Computed values

Calculations on an O atom (bonded to 2 Ga and 1 Zn; 3.92 Å from the defect) at an O vacancy holding one H (charge +1; as H on metal; the missing O was bonded to 2 In and 1 Zn; nearest metals Zn at 2.1 Å, In at 2.1 Å, In at 2.1 Å, Ga at 3.0 Å and Zn at 3.5 Å) in amorphous phase of InGaZnO4 (3 K/ps quench) with HSE06 on r2SCAN geometries (remark: such values missed their lab check; a learned potential made the glass; the sign means little, as η is near 1) yield a ¹⁷O quadrupole coupling constant (C_Q) of 4.99 MHz.